tetragonal (P42/nmc) HfO₂ supercell with 12.5 Y atoms per 100 cation sites and 3.12 compensating vacancies per 100 O sites, with the dopants filling consecutive cation planes stacked along [001] of the polar phase, no external stress, supercell composition Hf₂₈Y₄O₆₂ / PBEsol (remark: not checked against measurements; the tetragonal cell is distorted, and is tetragonal only on average) / calculated E_gap (counting any defect levels): 4.24 eV
aqueous PO(OH)₂-OSi(OH)₃ + H₃PO₄ reaction (P–O cleavage, cluster model of phosphosilicate glass), direct reaction in 1 M etchant without forming an adduct, 3 extra explicit solvent waters / ωB97M-V/C-PCM//B3LYP-D4 (remark: this method missed its lab check) / G_rel of the reactant complex (RC) at 25 °C, with the infinitely separated reactants set to zero: -3.7 kJ mol⁻¹ / Gibbs energy of the transition state relative to the separated reactants (P-O forms, P-O breaks and H transfer, 25 °C): 162.5 kJ/mol / Gibbs free energy of the product complex relative to the separated reactants at 25 °C: 10.7 kJ mol⁻¹
dissociation of adsorbed CH₃CH(C)NCHC into adsorbed CH₃C(C)NCHC and H on Ni(111) / rev-vdW-DF2 / C-H bond length in the transition state (breaking bond): 1.52 Å / imaginary frequency of the transition state (magnitude, rigid slab): 888 cm-1 / net Bader charge on the adsorbate in the activated complex: -0.80 e / ΔZPE‡ (forward): -0.17 eV
freestanding (101)-oriented rutile GeO₂ (P42/mnm) film 6 cation layers thick, (2×1) cell, 5 H₂O(ads)/46 Å² on each side / r2SCAN+rVV10 (remark: not checked against measurements) / interlayer spacing between cation layers 1 and 2 (numbered from the surface, averaged over both faces): 2.420 Å / interlayer spacing between cation layers 2 and 3 (numbered from the surface, averaged over both faces): 2.405 Å / interlayer spacing between cation layers 3 and 4 (numbered from the surface, averaged over both faces): 2.408 Å
Ga₂O₃ (amorphous), Ga atom (bonded to 4 O; 2.42 Å from the defect) at interstitial H (charge -1; as a hydroxyl; nearest metals Ga at 2.4 Å, Ga at 2.7 Å, Ga at 2.8 Å, Ga at 2.9 Å and Ga at 3.1 Å) / LAK on r2SCAN geometries (remark: such values missed their lab check; a learned potential made the glass; metals trap two of the electrons, and in HSE06 such forms are almost never as stable as charge +1) / ⁷¹Ga QCC (C_Q): -27.0 MHz
gas-phase dissociative ionization e⁻ + GaMe(OH) → GaMe⁺ + OH + 2 e⁻ / ωB97M-V//ωB97X-D3(BJ) (remark: not checked against measurements) / thermodynamic energy threshold E_thr at 0 K: 10.65 eV
graphite (0001), one impact of a neutral 30 eV Ar atom, incident along the normal, aimed at a point 0.1 Å from the middle of the widest gap between the top atoms, on a line that passes 1.32 Å from C at the top and 1.36 Å from C at the top, slab at 0 K / r2SCAN molecular dynamics (remark: not checked against measurements; one trajectory, not a mean) / kinetic energy of the reflected argon atom: 3.18 eV / reflected Ar energy as a percentage of its incident energy: 10.6 % / exit angle of the scattered Ar from the surface normal: 3 degrees / θ_scat of reflected Ar (measured from the incident direction): 177 degrees
gas-phase dissociation Mo(NtBu)2(NMe2)2⁺ → Mo(NtBu)(NMe2)2⁺ + NtBu / ωB97M-V//ωB97X-D3(BJ) (remark: not checked against measurements) / energy of dissociation at 0 K: 3.47 eV
amorphous phase of HfAl₂O₅, reaction Al-O + NH3 → Al-NH2 + H-O of one molecule with one Al-O bond, scission of one typical 1.79 Å bond, first shell of attacked Al: 4 O, of departing O: 1 Al + 2 Hf, O-centered angles involving this bond 120° and 128° / r2SCAN+rVV10 (remark: not checked against measurements; a learned potential made the glass; other bonds change too; the search is unsure in glasses with a metal) / energy of the molecular precursor state relative to the gas-phase molecule plus the empty glass: 0.04 eV
N diffusion toward the bulk at the Ta(110) surface, nitrogen at 1.6 atoms per nm², moving from its lowest energy minimum at depths up to 2.15 Å to its lowest at depths of 2.15 to 4.3 Å / r2SCAN+rVV10 + harmonic transition-state theory on rescaled rev-vdW-DF2 geometries and vibrations / rate constant at 200 °C expressed as log₁₀(k/s⁻¹): -5.2 / rate constant at 300 °C expressed as log₁₀(k/s⁻¹): -2.0 / rate constant at 400 °C expressed as log₁₀(k/s⁻¹): 0.3
gas-phase dissociative electron attachment e⁻ + GaMe2Br → GaMe2⁻ + Br / r2SCAN-D4//ωB97X-D3(BJ) (remark: not checked against measurements) / thermodynamic energy threshold E_thr at 0 K: 3.24 eV
gas-phase reaction Zr(OMe)4(NHMe2) → Zr(OMe)4 + HNMe2 / r2SCAN-D4//PBE0-D3(BJ) (remark: not checked against measurements) / bond dissociation enthalpy (BDE) at 298 K: 68.5 kJ mol⁻¹
gas-phase reaction ZrCl3(NH2) → ZrCl3 + NH2 / a collision-limit estimate on PBE0-D3(BJ) (remark: not checked against measurements) / maximum possible log10 k∞ at 200 °C, k∞ in s⁻¹: -27.8 / maximum possible log10 k∞ at 300 °C, k∞ in s⁻¹: -20.0 / maximum possible log10 k∞ at 400 °C, k∞ in s⁻¹: -14.6
short-circuited TiN(111)/Hf₀.₅Zr₀.₅O₂(001)/TiN(111) capacitor with a polar Pca2_1 film and Ti-terminated electrodes, 8 cation planes thick, ordered alloy, rock-salt TiN strained to fit the film, abrupt single-domain model, polarization counted from cubic fluorite, polarized from bottom to top, with one O vacancy between cation planes 7 and 8 from the bottom, on a site that is fourfold in the bulk, one per 79 Å², neutral cell / PBEsol on r2SCAN+rVV10 geometries (remark: not checked against measurements; the film became distorted at an interface) / ΔE_vac (ref. O₂, 0 K, uncorrected): 5.45 eV
the aqueous oxidation of the Ge-H bond of Ge(GeH3)2(OH)-H (a cluster model of germanium) by peracetic acid, 3 further explicit waters, etchant at 1 mol/L, one-step oxidation / ωB97M-V/C-PCM//B3LYP-D4 (remark: this method missed its lab check) / G_rel of the reactant complex (RC) at 25 °C, with the infinitely separated reactants set to zero: 25.6 kJ mol⁻¹ / Gibbs free energy of the product complex relative to the separated reactants at 25 °C: -358.7 kJ mol⁻¹
TiSi2 (space group Fddd), free-standing 0.81 nm diameter [010] nanowire, with a the shortest axis and c the longest, 30 atoms per repeat, as Ti10Si20, 300 K, current along the wire / RPBE on rescaled r2SCAN geometries (remark: not checked against measurements; partly reconstructed from the ideal cut; functionals differ widely on its moments; very sensitive to the Fermi level) / G_ball: 1.54 G₀ / ballistic conductance per unit cross-sectional area: 0.229 ×10¹⁵ S/m² / conductance per unit cross section relative to bulk in the ballistic limit: 0.391 / conductivity ratio σ/σ_bulk assuming equal, constant relaxation times: 0.132 / majority-spin ballistic conductance fraction G_maj/(G_maj + G_min): 53 %